Computed values

wurtzite zinc oxide (space group #186), As_O center, charge 0, spin 1/2, about Cs symmetry, nucleus: Zn with 3 O at 1.95 to 1.97 Å and 1 As at 2.33 Å, 2.33 Å from the atom with the most spin, mean of 2 alike
functional: r2SCAN on HSE06 geometries
⁶⁷Zn electric quadrupole coupling e²qQ/h: 13.6 MHz
spin-up minus spin-down electron count in the atom's Voronoi cell: 0.049 electrons